Simulation summary

When the Ge–C complex (Ge_Si–C_i) in Si (charge -1, spin 1/2, about Cs symmetry, nucleus: Si with 1 C at 1.76 Å and 2 Si at 2.28 Å, with the most spin) is calculated with r2SCAN on HSE06 geometries, the spin-up minus spin-down electron count in the atom's Voronoi cell is 0.380 electrons.